Crystal  Functional  Remark  Segregation energy relative to the most stable site in bulk Rh (negative = favourable) [eV]
Ru diffusion within the Σ5 symmetric tilt grain boundary with (210) boundary plane and [001] tilt axis in fcc Rh  GGA-PBEsol  the same calculation in r2SCAN missed its lab check; not relaxed in its magnetic state  -0.05